First-principles data

r2SCAN meta-GGA predicts that trigonal Th2YO (P-3m1) has a mass density of 8.91 g/cm^3, an energy relative to competing phases of 136 meV per atom, an energy of cohesion of 6.19 eV atom⁻¹ and a DOS(E_F) of 0.70 per eV per atom.
r²SCAN+D4 gives ZnGeClF3 (Pmn21) a mass density of 3.39 g/cm^3 and an energy relative to competing phases of 72 meV per atom.
rev-vdW-DF2 predicts that monoclinic CH2ClF (P21) has a mass density of 1.70 g/cm^3.
r2SCAN meta-GGA gives monoclinic Cu3KSe2 (C2/m) a mass density of 5.47 g/cm^3 and an energy of cohesion of 3.45 eV atom⁻¹.
r2SCAN meta-GGA gives orthorhombic RhYH4 (Cmcm) a mass density of 5.96 g/cm^3, an energy relative to competing phases of 5 meV per atom, an energy of cohesion of 3.74 eV atom⁻¹ and a DOS(E_F) of 0.22 per eV per atom.
r²SCAN+rVV10 predicts that tetragonal MgCsSb (P4/nmm) has a mass density of 4.33 g/cm^3, an energy relative to competing phases of -102 meV per atom and an energy of cohesion of 2.55 eV atom⁻¹.
rev-vdW-DF2 gives orthorhombic BeCaBr4 (Cmcm) a mass density of 3.55 g/cm^3 and an energy relative to competing phases of 46 meV per atom.
r2SCAN meta-GGA gives Li2HgSn (F-43m) a mass density of 7.16 g/cm^3, an energy relative to competing phases of 8 meV per atom, an energy of cohesion of 2.07 eV atom⁻¹ and a DOS(E_F) of 0.07 per eV per atom.
r²SCAN+rVV10 gives rhombohedral ordered Ba0.5Ca0.5O (R-3m) a mass density of 5.09 g/cm^3, an energy relative to competing phases of 97 meV per atom and an energy of cohesion of 5.49 eV atom⁻¹.
r2SCAN meta-GGA predicts that trigonal Co2CeLiP2 (P-3m1) has a mass density of 6.51 g/cm^3, an energy relative to competing phases of 58 meV per atom, an energy of cohesion of 4.52 eV atom⁻¹ and a DOS(E_F) of 0.51 per eV per atom.
r2SCAN meta-GGA gives La2RuH4 (I4/mmm) a mass density of 6.67 g/cm^3, an energy relative to competing phases of 35 meV per atom and a DOS(E_F) of 0.08 per eV per atom.
r²SCAN+rVV10 predicts that TaNF (Pmmn) has a mass density of 9.42 g/cm^3, an energy relative to competing phases of 187 meV per atom, an energy of cohesion of 6.71 eV atom⁻¹ and a DOS(E_F) of 0.33 per eV per atom.
r2SCAN meta-GGA predicts that tetragonal SnBaOTe (P4/nmm) has a mass density of 5.53 g/cm^3, an energy relative to competing phases of 219 meV per atom and an energy of cohesion of 4.16 eV atom⁻¹.
r²SCAN+rVV10 gives Ca2Ag2I (R-3m) a mass density of 4.74 g/cm^3, an energy relative to competing phases of 85 meV per atom, an energy of cohesion of 3.10 eV atom⁻¹ and a DOS(E_F) of 0.49 per eV per atom.
r2SCAN meta-GGA predicts that hexagonal Be3MoB2 (P6/mmm) has a mass density of 4.95 g/cm^3, an energy of cohesion of 4.93 eV atom⁻¹ and a DOS(E_F) of 0.296 per eV per atom.
r2SCAN meta-GGA predicts that K2TeI2Cl4 (I4/m) has a mass density of 3.17 g/cm^3, an energy relative to competing phases of 17 meV per atom and an energy of cohesion of 2.54 eV atom⁻¹.